First-principles data

DFT-r2SCAN run on Si DB backed by three O atoms near the Si0.75Ge0.25(110)/SiO2 interface, Si0.75Ge0.25 strained to Si, 4.3 Å into the amorphous SiO2 from interface 2, total charge 0, reaction: Si-H + NH3 → Si-NH2 + H2 (remark: one path at one site in one model; an end point may not be fully relaxed; may include a change elsewhere in the stack; the path dips below its start; the reactants have a lower arrangement; not checked against measurements) finished: initial-state energy EIS referenced to the isolated neutral passivated dangling bond and NH3(g) = 0.56 eV